Compound, Case, Theory, Remark, Carbon-hydrogen distance in the activated complex (bond being broken) [Å], Modulus of the imaginary harmonic frequency of the transition structure on a rigid slab [cm⁻¹], Bader charge on the adsorbate in the transition state (net) [e], ZPE correction to the forward barrier [eV]
decomposition of surface-bound CH3CH(CH3)OH to surface-bound CH3CH(CH2)OH and H on Ru(0001) with 11.8 coadsorbed F atoms per nm², A = 1.02 nm², rev-vdW-DF2, "the barrier may be too high, as the path starts above the reactants' lowest state", 1.87, 363, 0.18, -0.16
the reaction Rh(Me-amd)(CO)2* → Rh(CH3NC(CH3)NCH2)(CO)2* + H* on Rh(111) precovered with 5.7 NH per nm², "1.57 nm² cell, Me-amd: N,N'-dimethylacetamidinate", rev-vdW-DF2, -, 1.55, 855, -0.66, -0.15
reaction Ni(EtCp)2* → Ni(cyclo[C(CHCH3)CHCHCHCH])(EtCp)* + H* on Al/Ni-terminated NiAl(110) precovered with 4.9 C2H5 per nm², A = 1.64 nm², rev-vdW-DF2, -, 1.77, 659, 0.05, -0.20
CH3OH(ads) → CH2OH(ads) + H(ads) on the Ir(100) surface, -, rev-vdW-DF2, -, 1.38, 724, 0.08, -0.15